| formula | space group | functional | resistivity at 300 K of a square wire 8 nm wide, with spin-orbit coupling [μΩ cm] |
|---|---|---|---|
| rock-salt ScBi | Fm-3m | DFT-PBEsol | 55.2 |